DFT results

Compound & Space group & System & Theory & Density of states within about 0.4 eV of the Fermi level [states/eV per atom] \\
\hline
Al$_{2}$WNb$_{3}$C$_{2}$ & P3m1 & neutral native tungsten interstitial, calculated in a cell of 32 atoms & TM & 0.418 \\